According to DFT-r2SCAN, TaNF (Cc) has a computed E_gap of 0.8 eV.